First-principles data

Fr3Cu3Sb2 in R-3m
functional: r²SCAN+rVV10
magnitude of e²qQ/h at the Sb site: 1.05 MHz
highest pure quadrupole resonance frequency of antimony: 0.315 MHz

CaPt4In6 in I-42m
functional: r²SCAN
mean atoms-in-molecules (AIM) basin volume for Ca: 14.9 Å^3
mean atoms-in-molecules (AIM) basin volume for Pt: 24.9 Å^3
mean atoms-in-molecules (AIM) basin volume for In: 21.6 Å^3

Ti3Rh2In3 in P-62m
functional: r²SCAN
PDOS(E_F) of titanium 3d orbitals per eV per atom of Ti: 0.67
PDOS(E_F) of rhodium 4d orbitals per eV per atom of Rh: 0.31
PDOS(E_F) of indium 5s orbitals per eV per atom of In: 0.023
PDOS(E_F) of indium 5p orbitals per eV per atom of In: 0.14

CrPaSb2O8 in Cmmm, 121Sb Mössbauer spectrum
functional: r²SCAN
δ(Sb) relative to InSb: -2.40 mm/s
signed quadrupole coupling constant (QCC) of Sb: 2.11 mm/s
electric field gradient V_zz at Sb: -4.82 ×10²¹ V/m²
Sb quadrupolar asymmetry parameter η_Q: 0.78